Computed values

a mean-field microkinetic model on rev-vdW-DF2 (worse than guessing on published processes) run on thermal ALD of CuAl2 on Al-terminated θ-CuAl2(001) from Cu(P(CH3)3)(acac), then AlCl3, then H2, doses: 10 Pa for 2 s then 100 Pa for 10 s then 100 Pa for 10 s, with 5 s purges, acac: acetylacetonate (remark: this model missed its lab check; the precursor already loosens a ligand as it lands; the model has no sink for the precursor's carbon, so any that stays limits growth; saturation is unsure, as dense layers rebuild the surface; no growth of CuAl2, with solid Al2O3 favoured; that may be false, as this functional puts deposition too far uphill; not yet steady) finished: net Cu loading per cycle at T = 200 °C = -0.071 atoms/nm²
a mean-field microkinetic model on optB88-vdW//rev-vdW-DF2 (worse than guessing on published processes) run on Cu thermal ALD process [CuI]3/O2/H2 on Cu(111), doses: 10 Pa for 2 s then 100 Pa for 10 s then 100 Pa for 10 s, with 5 s purges (remark: this model missed its lab check; growth may be false or begin too cold, as the functionals may put it too far downhill; saturation is unsure, as dense layers rebuild the surface; unlimited, CVD-like growth from an endless supply of gas) finished: net Cu loading per cycle at T = 400 °C = 8.8 atoms/nm²